Calculated properties

Formula, Symmetry, Functional, Mean plasma frequency [eV]
Cu₂Ge₃As₂Te₂, #7, "r²SCAN+rVV10, from the Fermi surface", 3.48
Ta₅ZnGe₂, #140, "r²SCAN, from the Fermi surface", 3.15
CsCl-type ScIr, -, "PBEsol, from the Fermi surface", 3.76
Cu₄CdSn, #216, "r²SCAN, from the Fermi surface", 5.47